DFT results

one Sr atom on free-standing monolayer 1T-HfSe2 with one Se vacancy in the upper face
functional: r2SCAN+rVV10
remark: not checked against measurements; may not be converged; assumes that the spin changes freely
energy barrier for penetration through the sheet from above, measured from the landing site: 3.33 eV
E_a for penetration of the sheet from below, from the landing site: 2.88 eV

Mg single atom on defective free-standing 1H-MoSe2 monolayer with a four-atom vacancy (1 Mo + 3 neighbouring Se) cut from the upper side
functional: HSE06+rVV10 on r2SCAN+rVV10 geometries
remark: not checked against measurements; leaving the opening costs more
energy barrier for penetration through the sheet from above, measured from the landing site: 0.29 eV
E_a for penetration of the sheet from below, from the landing site: 0.10 eV

Pb single atom on a free-standing 1H-WSe2 monolayer with a single O-for-Se substitution in the top Se layer
functional: r2SCAN+rVV10
remark: not checked against measurements; assumes that the spin changes freely
energy barrier for penetration through the sheet from above, measured from the landing site: 5.93 eV
E_a for penetration of the sheet from below, from the landing site: 5.70 eV

one V atom on free-standing monolayer 1H-MoS2 with Nb in place of one Mo
functional: HSE06+rVV10 on r2SCAN+rVV10 geometries
remark: not checked against measurements; assumes that the spin changes freely
ΔE‡ for passage through the sheet, relative to the landing site: 4.17 eV

one Cr atom on free-standing pristine monolayer 1H-MoS2, at 2% biaxial tension
functional: HSE06+rVV10 on r2SCAN+rVV10 geometries
remark: not checked against measurements; assumes that the spin changes freely
ΔE‡ for passage through the sheet, relative to the landing site: 2.70 eV

one Se atom on free-standing monolayer h-BN with a 21.8° tilt boundary of pentagons and heptagons, with N-N bonds, the relaxed defect's two sides differ, and one is called the upper
functional: rev-vdW-DF2 on r2SCAN+rVV10 geometries
remark: r2SCAN+rVV10 missed the one such barrier measured; bonds of the sheet break open; the atom probably desorbs more easily than it passes; partly strain, at r2SCAN+rVV10's lattice constant
barrier to pass through the sheet from where it lands, from above: 3.84 eV
bottom-to-top penetration barrier from the landing site: 3.84 eV

single Y atom on Se-deficient freestanding monolayer 1T-PtSe2, with a closest pair of Se atoms removed from the top and bottom surfaces
functional: r2SCAN+rVV10
remark: not checked against measurements; a trap on the path costs more to leave; leaving the opening costs more
ΔE‡ for passage through the sheet, relative to the landing site: 0.49 eV

one P atom on free-standing monolayer 1H-WS2 with two S vacancies, one in each face and as close as they can be
functional: RPBE-D3(0) on r2SCAN+rVV10 geometries
remark: r2SCAN+rVV10 missed the one such barrier measured; bonds of the sheet break open; only between two bound sites, not for getting free; leaving the opening costs more; partly strain, at r2SCAN+rVV10's lattice constant
activation barrier for migration from the landing site through the 2D layer: 2.48 eV

single Re atom on S-deficient freestanding monolayer 1T-TiS2, with a closest pair of S atoms removed from the top and bottom surfaces
functional: rev-vdW-DF2 on r2SCAN+rVV10 geometries
remark: not checked against measurements; the empty opening is metastable; a trap on the path costs more to leave; assumes that the spin changes freely
ΔE‡ for passage through the sheet, relative to the landing site: 0.87 eV

one Mg atom on free-standing monolayer 1T-PtSe2 with one Pt vacancy
functional: r2SCAN+rVV10
remark: not checked against measurements; may not be converged; a trap on the path costs more to leave; from below, a trap on the path costs more to leave; leaving the opening costs more; this method shows no barrier at that structure
energy barrier for penetration through the sheet from above, measured from the landing site: -0.16 eV

one Sr atom on a free-standing 1H-WS2 monolayer with an S tetravacancy, two adjacent sites vacant in both the top and bottom faces
functional: HSE06+rVV10 on r2SCAN+rVV10 geometries
remark: not checked against measurements
ΔE‡ for passage through the sheet, relative to the landing site: 4.83 eV

unsupported single-layer h-BN containing one N monovacancy (V_N) with a single F atom on it, relaxed defect asymmetric between its two sides, one designated the upper
functional: HSE06-D3(BJ) on r2SCAN+rVV10 geometries
remark: r2SCAN+rVV10 missed the one such barrier measured; only between two bound sites, not for getting free; leaving the opening costs more; partly strain, at r2SCAN+rVV10's lattice constant
barrier to pass through the sheet from where it lands, from above: 3.62 eV
bottom-to-top penetration barrier from the landing site: 3.62 eV

one Re adatom on unsupported monolayer 1H-MoS2 with both S sites of one vertical column occupied by O
functional: r2SCAN+rVV10
remark: not checked against measurements; a trap on the path costs more to leave
ΔE‡ for passage through the sheet, relative to the landing site: 1.81 eV

one Fe atom on free-standing graphene with a six-atom hole (one ring) whose 6 rim atoms each carry one H
functional: HSE06+rVV10 on r2SCAN+rVV10 geometries
remark: not checked against measurements; the top is a crossing of two electronic states; assumes that the spin changes freely
ΔE‡ for passage through the sheet, relative to the landing site: 1.14 eV

single Cd atom on suspended h-BN monolayer with a tetravacancy centred on one N whose 6 edge atoms are substituted by O
functional: rev-vdW-DF2 on r2SCAN+rVV10 geometries
remark: not checked against measurements
ΔE‡ for passage through the sheet, relative to the landing site: 1.89 eV

single Cs atom on S-deficient freestanding monolayer 1T-HfS2, with a closest pair of S atoms removed from the top and bottom surfaces
functional: rev-vdW-DF2 on r2SCAN+rVV10 geometries
remark: not checked against measurements
ΔE‡ for passage through the sheet, relative to the landing site: 3.45 eV